First-principles data

Compound; Space group; Theory; Result
BaMnO₂I; Cmcm; r²SCAN + SOC; "orbital moment of Mn for c-axis magnetisation 0.000 Bohr magnetons; orbital moment of I for c-axis magnetisation 0.005 Bohr magnetons"
TiVIn₂; P4/mmm; r²SCAN + SOC; "orbital moment of Ti for c-axis magnetisation -0.023 Bohr magnetons; orbital moment μL of Ti for spins parallel to the a axis -0.033 Bohr magnetons"
RbK₂CoO₄; I4̄2m; r²SCAN + SOC; "orbital moment of Co for c-axis magnetisation 0.009 Bohr magnetons; orbital moment of O for c-axis magnetisation 0.006 Bohr magnetons; orbital moment μL of Co for spins parallel to the a axis 0.032 Bohr magnetons"
CoCrSe4; C2/m; r²SCAN + SOC; "mL(Co) with the spin axis along [1 0 0.77] 0.016 Bohr magnetons; mL(Cr) with the spin axis along [1 0 0.77] -0.011 Bohr magnetons; Co orbital moment for magnetization along the b axis 0.013 Bohr magnetons; Cr orbital moment for magnetization along the b axis -0.010 Bohr magnetons"
Zr₂FeRh; P4/mmm; r²SCAN + SOC; "orbital moment of Zr for c-axis magnetisation -0.010 Bohr magnetons; orbital moment μL of Zr for spins parallel to the a axis -0.011 Bohr magnetons; orbital moment μL of Fe for spins parallel to the a axis 0.029 Bohr magnetons"
CaFeSi₃; I4mm; r²SCAN + SOC; "Fe orbital moment for magnetization along [1 1̄ 0] 0.045 Bohr magnetons; Fe orbital moment for magnetization along [110] 0.033 Bohr magnetons"
YFeSbO6; P312; r²SCAN + SOC; "mL(Fe) with the spin axis along [1 0 −0.83] 0.000 Bohr magnetons; Fe orbital moment for magnetization along [304] 0.015 Bohr magnetons"
V₃WTe₇Se; R3m; r²SCAN + SOC; orbital moment μL of Se for spins parallel to the a axis 0.007 Bohr magnetons
Cr₂FeC₂; Cmcm; r²SCAN + SOC; "orbital moment μL of Cr for spins parallel to the a axis -0.001 Bohr magnetons; orbital moment μL of Fe for spins parallel to the a axis 0.041 Bohr magnetons; Cr orbital moment for magnetization along the b axis -0.003 Bohr magnetons; Fe orbital moment for magnetization along the b axis 0.041 Bohr magnetons"
MnCoGe; P6̄2m; r²SCAN + SOC; "orbital moment of Mn for c-axis magnetisation 0.018 Bohr magnetons; orbital moment μL of Mn for spins parallel to the a axis 0.021 Bohr magnetons"
La₂Ni₁₅In₂; R3̄m; r²SCAN + SOC; "orbital moment of La for c-axis magnetisation -0.007 Bohr magnetons; orbital moment μL of La for spins parallel to the a axis -0.008 Bohr magnetons"
MnGa₃; Pnma; r²SCAN + SOC; "Mn orbital moment for magnetization along the b axis 0.011 Bohr magnetons; orbital moment of Mn for c-axis magnetisation 0.010 Bohr magnetons"
CrRu; Cmmm; r²SCAN + SOC; "orbital moment of Cr for c-axis magnetisation -0.003 Bohr magnetons; Cr orbital moment for magnetization along the b axis 0.004 Bohr magnetons"
CoPt9Cu2; P4/mmm; r²SCAN + SOC; "orbital moment of Co for c-axis magnetisation 0.039 Bohr magnetons; orbital moment μL of Co for spins parallel to the a axis 0.045 Bohr magnetons"
CoNiB; Fmmm; r²SCAN + SOC; "Co orbital moment for magnetization along the b axis 0.058 Bohr magnetons; orbital moment of Co for c-axis magnetisation 0.035 Bohr magnetons"
Ti₅CrIr₄; P4/mmm; r²SCAN + SOC; "orbital moment of Cr for c-axis magnetisation 0.004 Bohr magnetons; orbital moment μL of Cr for spins parallel to the a axis 0.007 Bohr magnetons"
Mg₂MnGaN₄; Pmn2₁; r²SCAN + SOC; "Mn orbital moment for magnetization along the b axis -0.017 Bohr magnetons; orbital moment μL of Mn for spins parallel to the a axis -0.016 Bohr magnetons"
BaMnIrO6; P312; r²SCAN + SOC; "orbital moment of Mn for c-axis magnetisation -0.021 Bohr magnetons; orbital moment of Ir for c-axis magnetisation -0.040 Bohr magnetons; orbital moment of O for c-axis magnetisation 0.016 Bohr magnetons; Ir orbital moment for magnetization along [1 1̄ 0] -0.010 Bohr magnetons; O orbital moment for magnetization along [1 1̄ 0] 0.010 Bohr magnetons"
CoCrS₂; P4̄m2; r²SCAN + SOC; "orbital moment of Co for c-axis magnetisation 0.067 Bohr magnetons; orbital moment of Cr for c-axis magnetisation 0.008 Bohr magnetons; orbital moment of S for c-axis magnetisation 0.003 Bohr magnetons; orbital moment μL of Cr for spins parallel to the a axis -0.006 Bohr magnetons; orbital moment μL of S for spins parallel to the a axis 0.002 Bohr magnetons"
ZrMn₆Sn₄Ge₂; P6/mmm; r²SCAN + SOC; "orbital moment of Mn for c-axis magnetisation 0.017 Bohr magnetons; orbital moment μL of Mn for spins parallel to the a axis 0.017 Bohr magnetons"
Zr2Co3Ga; P63/mmc; r²SCAN + SOC; orbital moment of Zr for c-axis magnetisation -0.006 Bohr magnetons
V4Mn3Co; Pmmm; r²SCAN + SOC; Co orbital moment for magnetization along the b axis 0.027 Bohr magnetons
Sc₂Co₂Al; Cmmm; r²SCAN + SOC; orbital moment of Sc for c-axis magnetisation -0.006 Bohr magnetons
TiMnRu₂; P4/mmm; r²SCAN + SOC; "orbital moment of Mn for c-axis magnetisation 0.031 Bohr magnetons; orbital moment of Ru for c-axis magnetisation 0.019 Bohr magnetons; orbital moment μL of Mn for spins parallel to the a axis 0.028 Bohr magnetons; orbital moment μL of Ru for spins parallel to the a axis 0.020 Bohr magnetons"